DFT results

hydroxyl-terminated monoclinic HfO2 (-111) (terminal OH: 2.3 nm⁻², bridging OH: 2.3 nm⁻², H2O: 2.3 nm⁻²), C atom (in C2H6Al; bonded to 3 H and Al; C-Al 1.96 Å) of the adsorbed product of the step O-H* + AlMe3 → O-AlMe2* + CH4, coverage 0.76 per nm²
functional: PBEsol ΔSCF on r²SCAN+rVV10 geometries
remark: its lab check passed, but had no case like this; the product may have lower forms
binding energy Eb of the carbon 1s level with respect to the vacuum level of the surface without adsorbates (calibrated to one measured line): 288.12 eV